SiO2 on Si(001) (model 2), Si atom (bonded to 3 O at 1.61 to 1.65 Å and 1 Si at 2.49 Å; 1.2 Å from the defect's centre; 5.6 Å into the amorphous SiO2 from the other interface) at an O vacancy (charge 0; 5.2 Å into the amorphous SiO2 from the interface) in a stack by PBEsol ΔSCF on HSE06 geometries (remark: atoms' shifts narrowly missed their lab check; one small model of the interface; the frozen core made Si's shifts 12% too large in test molecules; includes this model's interface dipole) -> BE(Si 2p) − mean BE(Si 2p inside defect-free Si) 3.38 eV, initial-state Si 2p CLS vs. the mean line of the defect-free Si interior 1.50 eV, total minus initial-state Si 2p binding energy shift, both relative to the interior average of the defect-free Si 1.88 eV
pseudomorphic silicon on Si0.75Ge0.25(001), Si atom (bonded to 4 Si at 2.36 to 2.37 Å; 2.5 Å from the defect's centre; 0.7 Å into the Si from the interface) at interstitial H (charge -1; 1.9 Å into the Si from the interface) in a stack by r2SCAN ΔSCF on HSE06 geometries (remark: atoms' shifts narrowly missed their lab check; one small model of the interface; the frozen core made Si's shifts 12% too large in test molecules; includes this model's interface dipole) -> Si 2p core-level shift (CLS) from the mean binding energy inside the Si0.75Ge0.25 in the absence of the defect -0.35 eV